Computed values

- Hf2AlSi2 (Immm, no. 71), dilute P impurity: r2SCAN meta-GGA (remark: it replaces Si; with a chemical potential of 0.0 eV for the replaced atom) enthalpy of dissolution of the solute from its elemental form -0.13 eV
- LaMnSi2 (Cmcm, no. 63), dilute Sb impurity: r2SCAN meta-GGA (remark: it replaces Si; with a chemical potential of -0.33 eV for the replaced atom) enthalpy of dissolution of the solute from its elemental form 0.04 eV
- LuNi4B (P6/mmm, no. 191), dilute Y impurity: r2SCAN meta-GGA (remark: it replaces Lu; with a chemical potential of -1.89 eV for the replaced atom) enthalpy of dissolution of the solute from its elemental form -1.86 eV
- tetragonal pentatungsten trisilicide, dilute Sb impurity: r2SCAN meta-GGA (remark: it replaces Si; with a chemical potential of -0.47 eV for the replaced atom) enthalpy of dissolution of the solute from its elemental form 2.57 eV
- D88 pentatitanium trisilicide, dilute Ca impurity: r2SCAN meta-GGA (remark: it replaces Ti; with a chemical potential of -0.71 eV for the replaced atom) enthalpy of dissolution of the solute from its elemental form 1.35 eV
- ZrFe4P2 (P42/mnm, no. 136), dilute Si impurity: r2SCAN meta-GGA (remark: it replaces P; with a chemical potential of -1.21 eV for the replaced atom) enthalpy of dissolution of the solute from its elemental form -0.44 eV
- AlB2-type tantalum diboride (P6/mmm, no. 191), dilute Pd impurity: r2SCAN meta-GGA (remark: it replaces Ta; with a chemical potential of -1.32 eV for the replaced atom) enthalpy of dissolution of the solute from its elemental form 1.28 eV
- L12 Cu3Ag (Pm-3m, no. 221), dilute Y impurity: r2SCAN meta-GGA (remark: it replaces Ag; with a chemical potential of 0.0 eV for the replaced atom) enthalpy of dissolution of the solute from its elemental form 0.09 eV
- Al (aluminium) (Fm-3m, no. 225), dilute Ti impurity: r2SCAN meta-GGA (remark: it replaces Al) enthalpy of dissolution of the solute from its elemental form -1.16 eV, ΔH_soln (at solute saturation) 0.60 eV, misfit volume ΔV 0.7 Å³ per solute atom, strongest solute–vacancy binding energy among neighboring sites -0.31 eV
- TiSi2-type titanium digermanide, dilute In impurity: r2SCAN meta-GGA (remark: it replaces Ge; with a chemical potential of 0.0 eV for the replaced atom) enthalpy of dissolution of the solute from its elemental form 0.77 eV
- Au (gold) (Fm-3m, no. 225), dilute Ti impurity: r2SCAN meta-GGA (remark: it replaces Au) enthalpy of dissolution of the solute from its elemental form -1.10 eV, ΔH_soln (at solute saturation) 0.43 eV, misfit volume ΔV -1.4 Å³ per solute atom, impurity moment μ_imp 0.7 Bohr magnetons, strongest solute–vacancy binding energy among neighboring sites -0.14 eV
- ScNbB4 (Immm, no. 71), dilute Si impurity: r2SCAN meta-GGA (remark: it replaces B; with a chemical potential of -1.15 eV for the replaced atom) enthalpy of dissolution of the solute from its elemental form 1.35 eV
- hexagonal Mn3Sn (P63/mmc, no. 194), dilute Si impurity: r2SCAN meta-GGA (remark: it replaces Sn; with a chemical potential of -0.16 eV for the replaced atom) enthalpy of dissolution of the solute from its elemental form -0.25 eV
- Nb5Se4 (I4/m, no. 87), dilute Si impurity: r2SCAN meta-GGA (remark: it replaces Se; with a chemical potential of -1.76 eV for the replaced atom) enthalpy of dissolution of the solute from its elemental form -1.03 eV
- Nb2PdS6 (C2/m, no. 12), dilute Cu impurity: r2SCAN+rVV10 (remark: it replaces Pd; with a chemical potential of -0.91 eV for the replaced atom) enthalpy of dissolution of the solute from its elemental form 0.07 eV
- Co2Si (Pnma), dilute Rh solute: r2SCAN meta-GGA (remark: it replaces Co; with a chemical potential of 0.0 eV for the replaced atom) enthalpy of dissolution of the solute from its elemental form -0.39 eV
- Sc6In2O (Fm-3m), dilute Ag solute: r2SCAN meta-GGA (remark: it replaces In; with a chemical potential of -1.53 eV for the replaced atom) enthalpy of dissolution of the solute from its elemental form -0.41 eV
- δ-AuSn (P63/mmc), dilute Cu solute: r2SCAN meta-GGA (remark: it replaces Au; with a chemical potential of -0.21 eV for the replaced atom) enthalpy of dissolution of the solute from its elemental form 0.11 eV
- V3Se4 (C2/m, no. 12), dilute P impurity: r2SCAN meta-GGA (remark: it replaces Se; with a chemical potential of -0.98 eV for the replaced atom) enthalpy of dissolution of the solute from its elemental form 0.17 eV
- FeB4 (iron tetraboride) (Pnnm, no. 58), dilute O_B center: r2SCAN meta-GGA (remark: with a chemical potential of 0.0 eV for the replaced atom) enthalpy of dissolution of the solute from its elemental form -0.89 eV
- Hf2Ga3 (Fdd2, no. 43), dilute Mo impurity: r2SCAN meta-GGA (remark: it replaces Hf; with a chemical potential of -1.1 eV for the replaced atom) enthalpy of dissolution of the solute from its elemental form 0.08 eV
- perovskite SrIrO3 (Pnma, no. 62), dilute Mn impurity: r2SCAN meta-GGA (remark: it replaces Ir; with a chemical potential of 0.0 eV for the replaced atom) enthalpy of dissolution of the solute from its elemental form -3.89 eV
- Nb2B3 (Cmcm, no. 63), dilute Zn impurity: r2SCAN meta-GGA (remark: it replaces Nb; with a chemical potential of -1.39 eV for the replaced atom) enthalpy of dissolution of the solute from its elemental form 1.56 eV
- LaRhSn2 (Cmcm, no. 63), dilute Zr impurity: r2SCAN meta-GGA (remark: it replaces Sn; with a chemical potential of -0.56 eV for the replaced atom) enthalpy of dissolution of the solute from its elemental form -0.70 eV